Computed values

At the DFT (r2SCAN) level, P substituting for Al at the Σ9 (221)[1-10] symmetric tilt grain boundary in CsCl-type RuAl (most stable site, one solute atom per 0.80 nm²) shows a shortest P-Ru distance from the solute of 2.22 Å, a shortest P-Al distance from the solute of 2.78 Å, a Bader charge of the P solute of -0.43 e and a Voronoi volume of the P solute of 12.0 Å³.
At the DFT (r2SCAN) level, P at the coincidence interface of Ru(0001) with Ti-terminated TiN(111) (most stable site, one solute atom per 1.01 nm², matched at 16:13 surface cells, rotated by 13.9°, TiN strained by 0.3% and 0.3%) (remark: an idealized interface, with no sites tried inside the TiN) shows a shortest P-Ru distance from the solute of 2.38 Å, a shortest P-Ti distance from the solute of 2.45 Å, a Bader charge of the P solute of -0.54 e and a Voronoi volume of the P solute of 13.2 Å³.
At the DFT (r2SCAN) level, P substituting for Ru at the metastable form of the coincidence interface of RuAl(110) with O-terminated α-quartz SiO2(0001) (most stable site, one solute atom per 1.26 nm², matched at 10:6 surface cells, rotated by 0°, SiO2 strained by 1.1% and -1%) (remark: an idealized interface, with no sites tried inside the SiO2; the partner has distorted; the clean interface may be only metastable; the host has moments that may be an artifact; the interface was relaxed in a higher electronic state) shows a shortest P-Ru distance from the solute of 2.28 Å, a shortest P-Al distance from the solute of 2.67 Å, a shortest P-O distance from the solute of 2.92 Å, a Bader charge of the P solute of -0.33 e and a Voronoi volume of the P solute of 16.6 Å³.